Simulation summary

When an O atom (bonded to 1 In, 1 Ga and 2 Zn; 2.63 Å from the defect) at an O vacancy holding one H (charge -1; as H on metal; the missing O was bonded to 3 In and 1 Zn; nearest metals Zn at 1.5 Å, Zn at 1.7 Å, Zn at 1.8 Å, Zn at 2.4 Å and Zn at 3.2 Å) in amorphous InGaZnO4 is calculated with DFT-r2SCAN (remark: such values missed their lab check; a learned potential made the glass; metals trap two of the electrons, and in HSE06 such forms are almost never as stable as charge +1; includes a lasting rearrangement of the glass), the quadrupole coupling C_Q of ¹⁷O is -3.80 MHz and the field-gradient asymmetry η is 0.65. When an O atom (bonded to 4 In; 3.17 Å from the defect) (the lower in coupling of 2 such) at an O vacancy (charge +2; the missing O was bonded to 3 In; nearest metals In at 2.2 Å, In at 2.4 Å, In at 2.6 Å, In at 3.2 Å and In at 3.6 Å) in amorphous In2O3 is calculated with LAK on r2SCAN geometries (remark: such values missed their lab check; a learned potential made the glass), the quadrupole coupling C_Q of ¹⁷O is -3.03 MHz. When an O atom (bonded to 2 Ga and 1 Zn; to 2 Ga and 2 Zn without the defect; 3.55 Å from the defect) at an O vacancy holding one H (charge -1; as H on metal; the missing O was bonded to 1 In, 2 Ga and 1 Zn; nearest metals Ga at 1.6 Å, In at 1.8 Å, Ga at 2.1 Å, Zn at 2.6 Å and Zn at 3.6 Å) in amorphous indium gallium zinc oxide with an atomic ratio of In:Ga:Zn = 1:2:1 is calculated with DFT-r2SCAN (remark: such values missed their lab check; a learned potential made the glass; metals trap two of the electrons, and in HSE06 such forms are almost never as stable as charge +1), the quadrupole coupling C_Q of ¹⁷O is 3.57 MHz and the field-gradient asymmetry η is 0.55. We ran DFT-r2SCAN on an O atom (bonded to 1 In, 1 Ga and 2 Zn; 2.91 Å from the defect) at interstitial H (charge -1; as H on metal; nearest metals Zn at 1.6 Å, In at 2.0 Å, In at 2.4 Å, Zn at 2.8 Å and Ga at 3.7 Å) in amorphous indium gallium zinc oxide with an atomic ratio of In:Ga:Zn = 2:1:1 (remark: such values missed their lab check; a learned potential made the glass; usually not the lowest form at this charge; includes a lasting rearrangement of the glass; the sign means little, as η is near 1) and found that its quadrupole coupling C_Q of ¹⁷O is -2.87 MHz and its field-gradient asymmetry η is 0.96. When an O atom (bonded to 2 In and 1 Ga; 2.82 Å from the defect) at an O vacancy holding two H (charge +2; as one H on metal and a hydroxyl; the missing O was bonded to 3 In; nearest metals In at 1.8 Å, In at 2.3 Å, In at 2.3 Å, In at 3.2 Å and In at 3.6 Å) in amorphous In-Ga-Zn oxide (In:Ga:Zn = 10:1:1) is calculated with HSE06 on r2SCAN geometries (remark: such values missed their lab check; a learned potential made the glass), the quadrupole coupling C_Q of ¹⁷O is 3.48 MHz. When an O atom (bonded to 3 In; 3.93 Å from the defect) at interstitial H (charge +1; as a hydroxyl; nearest metals In at 2.3 Å, In at 2.6 Å, Zn at 2.6 Å, In at 2.6 Å and In at 2.8 Å) in amorphous indium gallium zinc oxide with an atomic ratio of In:Ga:Zn = 4:1:1 is calculated with DFT-r2SCAN (remark: such values missed their lab check; a learned potential made the glass), the quadrupole coupling C_Q of ¹⁷O is 5.65 MHz and the field-gradient asymmetry η is 0.44. We ran DFT-r2SCAN on an O atom (bonded to 2 In and 1 Zn; to 2 In and 2 Zn without the defect; 2.67 Å from the defect) at an O vacancy holding one H (charge +1; as H on metal; the missing O was bonded to 1 In and 3 Zn; nearest metals Zn at 1.9 Å, In at 1.9 Å, Zn at 2.1 Å, Zn at 2.6 Å and Zn at 3.3 Å) in amorphous In-Zn-O with In:Zn = 1:1 (remark: such values missed their lab check; a learned potential made the glass) and found that its quadrupole coupling C_Q of ¹⁷O is 4.12 MHz and its field-gradient asymmetry η is 0.34. When an O atom (bonded to 2 In and 2 Zn; 3.12 Å from the defect) at interstitial H (charge +1; as a hydroxyl; nearest metals Zn at 2.3 Å, In at 2.5 Å, Zn at 2.6 Å, In at 2.6 Å and In at 2.8 Å) in amorphous indium gallium zinc oxide with an atomic ratio of In:Ga:Zn = 2:2:1 is calculated with DFT-r2SCAN (remark: such values missed their lab check; a learned potential made the glass), the quadrupole coupling C_Q of ¹⁷O is 1.52 MHz and the field-gradient asymmetry η is 0.60.